Simulation summary

| Crystal | Symmetry | Case | Theory | Result | experimental value |
|---|---|---|---|---|---|
| hexagonal close-packed yttrium | - | 3 GPa | GGA-PBEsol | unit cell dimension a 3.509 angstrom; c 5.490 angstrom; crystal density 5.043 g/cm³; avg. NN distance r$_{NN}$ 3.412 angstrom; shortest Y–neighbor distance in the first coordination shell 3.412 angstrom; longest Y bond length in the first coordination shell 3.509 angstrom | Y (hcp, P63/mmc) at ambient pressure: density = 4.47 g/cm³ (293 K); Y (hexagonal, P63/mmc) at ambient pressure: a = 3.65 Å |
| Mo$_{2}$CoCu intermetallic | Pmm2, no. 25 | 8 GPa | GGA-PBE | volume per atom 12.9 Å3/atom | - |
| ScAlB$_{2}$N$_{4}$ | P3m1, no. 156 | - | GGA-PBEsol | volume per atom 8.9 Å3/atom | - |
| HfTi$_{2}$Mo$_{3}$N$_{6}$ (hafnium titanium molybdenum nitride) | P3m1, no. 156 | - | r²SCAN | formation enthalpy -1.08 eV per atom | - |